First-principles data

harmonic transition-state theory on r2SCAN+rVV10//rev-vdW-DF2 run on HCN* → CN* + H* on Ni/Si-terminated NiSi(111) (remark: the same calculation in rev-vdW-DF2 missed its lab check on barriers) finished: log10(k_1/s⁻¹), forward step, T = 200 °C = -0.2, log10(k_1/s⁻¹), forward step, T = 300 °C = 2.2, log10(k_1/s⁻¹), forward step, T = 400 °C = 3.9, base-10 logarithm of the per-site reverse rate constant in s⁻¹ at 300 °C and unit coverages = 4.5, log10 of the reaction probability per gas-surface collision at 300 °C = 0.0
r2SCAN-D4//ωB97X-D3(BJ) run on reactant complex of the gas-phase ligand exchange Rh(C2H4)2(acac) + Al(CH3)3 → Rh(C2H4)2(CH3) + Al(acac)(CH3)2, singlet; acac: acetylacetonate (remark: not checked against measurements) finished: ΔH(298 K) relative to separated reactants = -62.2 kJ mol⁻¹